CaGd₂InN (calcium gadolinium indium nitride) in P4/mmm
functional: r2SCAN
G: 59.8 GPa
E: 142 GPa

NaInS (sodium indium sulfide) in P4/nmm
functional: r2SCAN
E_form: -0.70 eV/atom